Compound & Space group & System & Theory & Remark & Result \\
\hline
an isolated pair of neutral Ar and Co atoms & - & lowest electronic state found, positive if the Co end is positive & scalar-relativistic r2SCAN & - & dipole moment at R = 1.8 Å -1.55 D; dipole moment at R = 2 Å -2.95 D; dipole moment at R = 2.2 Å -2.61 D; dipole moment at R = 2.4 Å -2.19 D; dipole moment at R = 2.6 Å -1.75 D; dipole moment at R = 2.8 Å -1.34 D \\
Mo5Si3 & I4/mcm & (101) surface, outer planes as cut: Mo/Mo/Si/Mo at depths of 0.0/0.7/1.1/1.3 Å, axes: 9.7 × 9.7 × 4.9 Å & optB88-vdW//rev-vdW-DF2 & not checked against measurements & WF 4.47 eV \\
HfF$_4$ (100) & - & reaction Hf* + 4 F* + CF3COOH(g) → Hf vacancy + HfF3(CF3COO)(g) + HF(g) at a top Hf atom (originally bonded to 6 F), 1.52 nm² supercell & rev-vdW-DF2//r2SCAN+rVV10 & r2SCAN+rVV10 missed its lab check on which materials etch & energy change of the overall reaction per etched atom 3.00 eV \\
amorphous oxide with a metal composition of In:Ga:Zn = 1:3:6 & - & Ga atom (bonded to 5 O; 3.40 Å from the defect) at interstitial H (charge -1; as H on metal; nearest metals Zn at 1.6 Å, Ga at 2.4 Å, Zn at 2.8 Å, Zn at 2.9 Å and Zn at 3.0 Å) & LAK on r2SCAN geometries & such values missed their lab check; a learned potential made the glass; usually not the lowest form at this charge & ⁷¹Ga quadrupole coupling constant (C_Q) 18.8 MHz \\